Q: What does SevenNet-l3i5 (machine-learned potential) give for Ti4Ru5Ge [P4/mmm]?
A: The formation enthalpy is -0.73 eV atom⁻¹.

Task: estimate the MACE-MPA-0 (machine-learned potential) result for In6AsSb5 [Amm2] (remark: doubtful: it relaxed to a cell whose proportions differ from the given one's by over 8%).
Answer: formation enthalpy -0.01 eV atom⁻¹

Task: estimate the MS0 result for Mn2Si3Ge [Amm2] (remark: doubtful: it includes the strain energy of another functional's geometry).
Answer: formation enthalpy -0.03 eV atom⁻¹

Q: What does TM give for CoTeI [C2/m] (remark: doubtful: it includes the strain energy of another functional's geometry)?
A: The formation enthalpy is -0.29 eV atom⁻¹.

Q: What does MACE-MPA-0 (machine-learned potential) give for Nb2BaO6 [Pbam]?
A: The formation enthalpy is -2.94 eV atom⁻¹.

Task: estimate the PET-OMat-S (machine-learned potential) result for Ni2PdGe2 [Pm].
Answer: formation enthalpy -0.32 eV atom⁻¹

Task: estimate the PET-OMat-S (machine-learned potential) result for Pt2GdGe2 [P4/nmm].
Answer: formation enthalpy -0.90 eV atom⁻¹

Task: estimate the TM result for Ta2TiNi3Al18 [C2] (remark: doubtful: it includes the strain energy of another functional's geometry).
Answer: formation enthalpy -0.26 eV atom⁻¹